Calculated properties

Crystal & Space group & Functional & DOS at the Fermi level [per eV per atom] \\
\hline
BaRh$_2$In & P6$_3$/mmc & DFT-r2SCAN & 0.85 \\
Eu$_3$Co$_2$In$_{15}$ & P4/mbm & DFT-r2SCAN & 0.43 \\
Rh2BiSb & P21/c & DFT-r2SCAN & 0.43 \\
LiPtBe$_4$ & F-43m & DFT-r2SCAN & 0.29 \\
Y$_4$ZnInAl$_2$ & R-3m & DFT-r2SCAN & 0.40 \\
LiPrSn$_2$ & Cmcm & DFT-r2SCAN & 0.26 \\
Mn$_6$Co$_5$Rh & Immm & DFT-r2SCAN & 0.77 \\
SrAgAl3 & I4mm & DFT-r2SCAN & 0.34 \\
CaLaGaAl & F-43m & DFT-r2SCAN & 0.64 \\
La5GeTe4 & I4/m & r2SCAN+rVV10 & 0.53 \\
Fe$_5$P$_3$Tb & Pnma & DFT-r2SCAN & 0.46 \\
LaYPt2Ga2 & P-3m1 & DFT-r2SCAN & 0.68 \\